According to DFT-r2SCAN, MgPt5Ti4 [No. 123] has a volume per atom of 15 Å3/atom. At the DFT-r2SCAN level, Hf2NbZn2 [C2/m] shows a volume per atom of 18 Å3/atom. According to r²SCAN+rVV10, CdRb2Te6U2 [No. 12] has a volume per atom of 39 Å3/atom. At the DFT-r2SCAN level, InMgRh4Sc2 [No. 166] shows a volume per atom of 16 Å3/atom.